HSE06 gives tetragonal bismuth copper oxytelluride (BiCuOTe) (P4/nmm) an electronic contribution to the dielectric constant of 13.5, a refractive index n of 3.68, a birefringence δ of 0.257, a normal-incidence reflectance below the band gap of 0.328 and an electronic polarizability αe of 15.1 Å³ per formula unit.
r²SCAN+rVV10 gives rhombohedral TlNdS2 (R-3m) (absolute temperature 300 K) an a-axis lattice thermal conductivity of 2.3 W m-1 K-1, a κph ∥ b of 2.3 W m-1 K-1 and a LTC along the c-axis of 1.4 W m-1 K-1.
r2SCAN predicts that rhombohedral barium bismuth oxide (R-3) (remark: has imaginary modes) has a static dielectric constant of 38.3. Measurements on BaBiO3 (C2/m) find a static permittivity of 30.4.
HSE06 + spin-orbit coupling predicts that holes in the valence band of rhombohedral NaTlO2 (R-3m) has a maximum PF/τ at room temperature of 29 ×10¹⁰ W/(m K² s), a maximum PF/τ at 600 K of 65 ×10¹⁰ W/(m K² s) and a maximum PF/τ at 900 K of 76 ×10¹⁰ W/(m K² s).
r2SCAN predicts that HfNb2C3 (P-3m1) has an average vibrational frequency of the hafnium atoms of 156 cm^-1, an average vibrational frequency of the niobium atoms of 195 cm^-1 and an average vibrational frequency of the carbon atoms of 572 cm^-1.
r²SCAN + spin-orbit coupling gives cubic LiAlSi (F-43m) (remark: The undoped crystal's own electrons and holes change the coefficient by 10 μV/K or more up to 10¹⁹ per cm³ at 600 K and up to 10²⁰ at 900 K, and the second set's often at heavier doping and lower temperature too. Those values hang on the gap, and on giving electrons and holes the same relaxation time. r2SCAN usually makes a gap too narrow. HSE06 gives these bands a gap of 0.47 eV) a Seebeck coefficient S of the undoped material at room temperature of 41 μV K⁻¹, a Seebeck coefficient S of the undoped material at 600 K of 42 μV K⁻¹ and a Seebeck coefficient S of the undoped material at 900 K of 40 μV K⁻¹.
r²SCAN+rVV10 and r²SCAN predicts that orthorhombic germanium disulphide has a maximum e33 over all directions of 0.09 C/m², a longitudinal piezoelectric d constant maximised over direction of 3.2 pC/N, a largest shear piezoelectric modulus d of 8.7 pC/N, a hydrostatic d coefficient magnitude of 2.4 pC/N, a longitudinal g_max of 51.8 mV m/N and a maximum thickness-mode electromechanical coupling coefficient k_t² of 0.4 %.
r2SCAN predicts that LaNi2In (Pmma) has a vibrational free energy at 50 K of 23 meV atom⁻¹, a vibrational free energy at 100 K of 17 meV atom⁻¹, a vibrational free energy at 200 K of -7 meV atom⁻¹, a vibrational free energy at 298 K of -43 meV atom⁻¹, a vibrational free energy at 600 K of -196 meV atom⁻¹ and a vibrational free energy at 1000 K of -460 meV atom⁻¹.
r²SCAN + spin-orbit coupling predicts that n-type conduction in orthorhombic Ca3AsN (Pnma) has a Seebeck coefficient at 600 K and a carrier concentration of 1e+18 cm⁻³ of -547 μV K⁻¹, a Seebeck coefficient at 600 K and a carrier concentration of 1e+19 cm⁻³ of -351 μV K⁻¹, a Seebeck coefficient at 600 K and a carrier concentration of 1e+20 cm⁻³ of -171 μV K⁻¹ and a Seebeck coefficient at 600 K and a carrier concentration of 1e+21 cm⁻³ of -53 μV K⁻¹.
r²SCAN + spin-orbit coupling gives tetragonal Cu2GaAlTe4 (I-4) (remark: The undoped crystal's own electrons and holes change the coefficient by 10 μV/K or more up to 10¹⁸ per cm³ at 900 K, and the second set's often at heavier doping and lower temperature too. Those values hang on the gap, and on giving electrons and holes the same relaxation time. r2SCAN usually makes a gap too narrow. HSE06 gives these bands a gap of 1.39 eV) an intrinsic Seebeck coefficient along the a axis at 600 K of -217 μV K⁻¹, an intrinsic Seebeck coefficient along the a axis at 900 K of -129 μV K⁻¹, an intrinsic Scc(600 K) of -146 μV K⁻¹ and an intrinsic Scc(900 K) of -40 μV K⁻¹.
r²SCAN + spin-orbit coupling gives rhombohedral KYTe2 (R-3m) an undoped electrical conductivity over relaxation time at 900 K of 0.0021 ×10¹⁸ per Ω m s.
r2SCAN gives trigonal KCaBe2(BO3)2F (P-31c) (absolute temperature 600 K) an a-axis lattice thermal conductivity of 3.2 W m-1 K-1, a κph ∥ b of 3.2 W m-1 K-1 and a LTC along the c-axis of 1.9 W m-1 K-1.
r2SCAN gives monoclinic Si(SeO3)2 (P21/c) an rms vibrational amplitude of O in the a direction at 298 K of 0.083 Å, an rms displacement u_rms of O along [010] at T = 298 K of 0.091 Å and a √⟨u_c²⟩ of O at 298 K of 0.091 Å.
r²SCAN+rVV10 and r²SCAN gives monoclinic Zr2Se3S3 (Pm) (remark: signs depend on the cell's orientation) a piezoelectric coefficient e31 of 0.02 C/m², a piezoelectric coefficient e32 of 0.02 C/m², a piezoelectric coefficient e33 of 0.04 C/m² and a piezoelectric coefficient e35 of 0.00 C/m².
HSE06 + spin-orbit coupling gives B1 scandium monophosphide a Seebeck coefficient S of the undoped material at room temperature of -5 μV K⁻¹, a Seebeck coefficient S of the undoped material at 600 K of -9 μV K⁻¹ and a Seebeck coefficient S of the undoped material at 900 K of -13 μV K⁻¹.
r²SCAN+rVV10 gives monoclinic Cd2ZnTe3 (Cc) (remark: without LO-TO splitting) an ω_max(Γ) of 177 cm^-1.